| crystal | symmetry | system | functional | substitution energy E_sub [eV] |
|---|---|---|---|---|
| triclinic La6IrP2Se3 | P-1 | tellurium on the selenium site (site 2 of 2), 1 in 9 | SevenNet-0 (machine-learned potential) | 0.82 |